Simulation summary

Calculations on ZnSiO3 in Imm2 (started as Cm) with PBEsol yield a total (electronic + ionic) dielectric constant of 13.0.

With PBE+D3(BJ), we obtain for MoSSe in #164 a total (electronic + ionic) dielectric constant of 13.9.

Calculations on Li2TeO4 in Cmcm with PBEsol yield a total (electronic + ionic) dielectric constant of 11.4.

With PBEsol, we obtain for Al₃GaP₄ in #215 a total (electronic + ionic) dielectric constant of 11.1.